DFT results

r2SCAN run on Cd3Al2SiO8 in Cm (remark: doubtful: it includes the strain energy of another functional's geometry) finished: E_form = -2.17 eV per atom